Relaxed structures from a DFT study of these cases:
- H2O adsorbed on a full inhibitor layer of butanal (bound by butanal → C4H7O* + ½ H2; 5.6 per nm²) on bare TiN(100)
- the reaction C4H7O* + H2O → butanal + OH* at a full inhibitor layer of butanal (bound by butanal → C4H7O* + ½ H2; 5.6 per nm²) on bare TiN(100)

They can include metastable forms and reference structures, such as a clean host or a free molecule. Learned potentials proposed many of the starting structures, and made any amorphous part.

A slab (C36H64N80O10Ti80), relaxed in r2SCAN+rVV10 with the first 80 atoms held:
270
Lattice="13.3585 0 0 0 13.3585 0 0 0 30" pbc="T T F"
N 0 0 6
N 6.679 0 6
Ti 4.676 0.668 6
Ti 11.355 0.668 6
N 2.672 1.336 6
N 9.351 1.336 6
Ti 0.668 2.004 6
Ti 7.347 2.004 6
N 5.343 2.672 6
N 12.023 2.672 6
Ti 3.34 3.34 6
Ti 10.019 3.34 6
N 1.336 4.008 6
N 8.015 4.008 6
Ti 6.011 4.676 6
Ti 12.691 4.676 6
N 4.008 5.343 6
N 10.687 5.343 6
Ti 2.004 6.011 6
Ti 8.683 6.011 6
N 0 6.679 6
N 6.679 6.679 6
Ti 4.676 7.347 6
Ti 11.355 7.347 6
N 2.672 8.015 6
N 9.351 8.015 6
Ti 0.668 8.683 6
Ti 7.347 8.683 6
N 5.343 9.351 6
N 12.023 9.351 6
Ti 3.34 10.019 6
Ti 10.019 10.019 6
N 1.336 10.687 6
N 8.015 10.687 6
Ti 6.011 11.355 6
Ti 12.691 11.355 6
N 4.008 12.023 6
N 10.687 12.023 6
Ti 2.004 12.691 6
Ti 8.683 12.691 6
Ti 0 0 8.112
Ti 6.679 0 8.112
N 4.676 0.668 8.112
N 11.355 0.668 8.112
Ti 2.672 1.336 8.112
Ti 9.351 1.336 8.112
N 0.668 2.004 8.112
N 7.347 2.004 8.112
Ti 5.343 2.672 8.112
Ti 12.023 2.672 8.112
N 3.34 3.34 8.112
N 10.019 3.34 8.112
Ti 1.336 4.008 8.112
Ti 8.015 4.008 8.112
N 6.011 4.676 8.112
N 12.691 4.676 8.112
Ti 4.008 5.343 8.112
Ti 10.687 5.343 8.112
N 2.004 6.011 8.112
N 8.683 6.011 8.112
Ti 0 6.679 8.112
Ti 6.679 6.679 8.112
N 4.676 7.347 8.112
N 11.355 7.347 8.112
Ti 2.672 8.015 8.112
Ti 9.351 8.015 8.112
N 0.668 8.683 8.112
N 7.347 8.683 8.112
Ti 5.343 9.351 8.112
Ti 12.023 9.351 8.112
N 3.34 10.019 8.112
N 10.019 10.019 8.112
Ti 1.336 10.687 8.112
Ti 8.015 10.687 8.112
N 6.011 11.355 8.112
N 12.691 11.355 8.112
Ti 4.008 12.023 8.112
Ti 10.687 12.023 8.112
N 2.004 12.691 8.112
N 8.683 12.691 8.112
Ti 4.667 0.663 10.224
Ti 11.374 0.656 10.217
N 2.672 1.338 10.235
N 9.349 1.331 10.247
Ti 0.672 1.997 10.223
Ti 7.322 2.027 10.204
N 5.337 2.669 10.248
N 12.021 2.676 10.225
Ti 3.362 3.335 10.22
Ti 10.002 3.35 10.213
N 1.338 4.004 10.249
Ti 6.033 4.654 10.224
Ti 12.683 4.706 10.213
N 4.013 5.35 10.236
Ti 1.986 6.011 10.23
Ti 8.703 6.012 10.234
Ti 11.361 7.349 10.237
Ti 4.693 7.363 10.229
N 2.669 8.023 10.248
Ti 0.636 8.672 10.227
Ti 7.351 8.705 10.235
Ti 3.366 10.037 10.215
Ti 10.028 9.995 10.233
N 1.337 10.68 10.24
Ti 6.002 11.329 10.218
Ti 12.684 11.36 10.231
N 10.684 12.015 10.235
Ti 1.994 12.696 10.225
Ti 8.682 12.671 10.219
N 6.677 13.353 10.23
N 8.02 4.01 10.259
N 10.689 5.347 10.262
N 6.691 6.677 10.264
N 13.357 6.685 10.277
N 9.352 8.011 10.283
N 5.346 9.347 10.268
N 12.02 9.351 10.277
N 8.019 10.687 10.266
N 4.006 12.03 10.265
N 0.001 13.357 10.265
Ti 6.672 0.008 12.199
Ti 2.669 1.343 12.226
Ti 12.029 2.652 12.195
Ti 4.025 5.33 12.216
Ti 1.329 10.699 12.218
Ti 10.694 12.038 12.221
N 4.674 0.677 12.319
N 11.346 0.672 12.341
Ti 9.345 1.321 12.292
N 0.669 2.008 12.324
N 7.329 1.976 12.256
N 10.043 3.324 12.27
Ti 1.339 4.026 12.31
N 6.022 4.682 12.324
N 12.688 4.655 12.259
N 2.04 6.019 12.306
N 8.694 5.978 12.274
Ti 6.678 6.674 12.322
N 4.68 7.32 12.332
N 11.358 7.347 12.334
Ti 2.682 8.015 12.266
N 0.674 8.693 12.343
N 7.328 8.696 12.28
N 3.326 10.035 12.283
N 10.019 10.027 12.318
N 6.009 11.373 12.303
N 12.694 11.363 12.321
N 1.993 12.696 12.306
N 8.684 12.702 12.316
N 3.336 3.343 12.358
Ti 8.022 3.983 12.392
Ti 0.002 6.686 12.451
Ti 9.368 8.014 12.478
Ti 5.333 9.348 12.462
Ti 8.013 10.712 12.544
Ti 0.006 0.015 12.581
Ti 5.332 2.671 12.586
Ti 10.698 5.314 12.555
Ti 12.031 9.354 12.599
Ti 3.998 12.022 12.551
O 8.967 7.879 14.335
O 5.075 9.329 14.342
O 0.024 0.043 14.399
O 5.49 2.791 14.397
O 8.162 3.514 14.363
O 10.732 5.232 14.371
O 0.227 6.325 14.354
O 11.949 9.365 14.415
O 7.944 10.789 14.372
O 3.906 12.129 14.37
H 3.123 7.495 14.54
C 9.057 2.609 14.707
H 6.389 3.069 14.671
H 13.125 3.716 14.735
C 1.047 5.382 14.741
H 7.815 5.545 14.736
H 7.829 0.892 14.83
C 0.798 4.043 14.843
C 7.738 7.643 14.772
C 8.851 1.269 14.859
H 10.067 2.993 14.87
H 5.222 5.522 14.948
C 7.175 6.408 14.879
H 9.869 12.747 14.923
H 2.062 5.711 15.006
H 7.166 8.527 15.05
H 1.716 2.126 15.14
C 2.999 8.429 15.101
C 4.014 9.322 15.116
H 5.552 0.545 15.237
H 10.897 0.783 15.228
H 6.298 11.557 15.326
C 9.907 0.364 15.431
H 2.783 3.485 15.435
H 0.909 8.33 15.532
C 7.228 11.007 15.475
C 3.799 12.824 15.508
C 1.752 3.135 15.567
C 5.865 6.163 15.571
C 11.38 9.544 15.608
H 0.144 11.118 15.621
C 10.565 5.506 15.662
H 5.332 7.105 15.716
H 10.782 10.455 15.697
C 0.066 13.196 15.713
H 3.966 10.149 15.83
C 4.71 0.362 15.898
H 10.023 6.431 15.857
C 1.845 8.552 16.05
H 2.905 12.598 16.095
H 0.036 0.749 16.307
C 0.133 11.985 16.277
H 11.559 3.819 16.414
H 1.782 9.597 16.371
H 12.092 7.784 16.477
C 11.51 8.691 16.629
C 11.012 4.728 16.656
C 7.582 10.543 16.679
H 4.373 2.22 16.842
H 6.593 4.503 16.767
H 8.5 9.965 16.758
C 9.739 0.128 16.932
C 6.066 5.449 16.909
H 2.053 6.608 17.022
C 4.647 1.197 17.13
C 1.414 3.069 17.06
H 8.76 13.054 17.15
H 6.766 1.641 17.202
H 0.374 2.769 17.216
C 1.972 7.664 17.29
H 10.503 12.796 17.298
H 5.107 5.236 17.389
H 9.827 1.069 17.479
H 1.537 4.052 17.52
H 2.054 2.358 17.583
H 6.661 6.066 17.587
H 5.644 8.814 17.628
H 5.864 11.316 17.655
C 0.15 11.735 17.749
H 3.858 0.827 17.794
C 5.986 1.256 17.864
H 1.101 7.776 17.939
H 2.866 7.927 17.862
C 10.834 8.885 17.948
C 6.723 10.68 17.89
H 9.945 8.241 18.004
H 10.46 9.913 18.022
H 0.997 11.078 17.99
H 12.621 11.142 18.004
C 10.766 5.016 18.098
H 6.299 0.266 18.202
H 10.226 5.963 18.191
H 9.016 3.746 18.299
H 1.103 0.208 18.423
C 6.239 9.317 18.394
H 12.698 0.263 18.466
H 11.722 5.147 18.622
H 7.086 8.668 18.631
C 0.207 12.976 18.628
H 5.931 1.914 18.733
H 10.53 2.956 18.745
H 7.275 11.18 18.697
C 9.98 3.9 18.789
H 12.091 7.532 19.081
C 11.735 8.563 19.138
H 12.612 9.213 19.159
H 5.629 9.417 19.295
H 0.221 12.699 19.682
H 9.801 4.132 19.841
H 11.2 8.681 20.083
